DFT results

crystal  symmetry  case  functional  remark  result
FeWSe4  P2/c  -  PBEsol  -  mass per unit volume 8.563 g cm⁻³; mean nearest-neighbour (NN) spacing 2.346 Å; lattice parameter a 5.267 Å; b 6.866 Å; c lattice constant 5.959 Å; interaxial angle β in the conventional cell 91.02 deg
CoNb5  Cmmm  -  HSE06  -  average volume per atom 16.5 Å3/atom
MgNi7  Fm-3m  +1% biaxial strain parallel to (001), zero out-of-plane strain  PBEsol  doubtful  total magnetic moment per atom 0.37 μ_B/atom
AuF6Pt  R-3  at 4 gigapascals  r2SCAN  doubtful: a missing or small moment may come from starting with too little spin, or none  DOS near EF (about ±0.2 eV) 1.201 states/eV per atom
Ag2Au2Ga  P4/mbm  -  SevenNet-l3i5 (machine-learned potential)  -  lowest Γ-point phonon frequency excluding acoustic modes (imaginary reported as negative) -25.46 cm-1
Cd4MgSe2Te3  R3m  -  PBEsol+D3  doubtful: it includes the strain energy of another functional's geometry  formation energy from the elements -0.39 eV atom⁻¹
PbS3Zr  Pm-3m  -  LDA  doubtful  average electron effective mass 0.23 mₑ
NbSn  I4/mmm  uniaxially strained by -0.8% along [001]  PBEsol  -  DOS near EF (about ±0.2 eV) 0.732 states/eV per atom; Fermi velocity averaged over the Fermi surface 3.614 10⁵ m/s; E_strain 0.886 meV atom⁻¹; uniaxial stress (+ tensile, − compressive) -1.488 GPa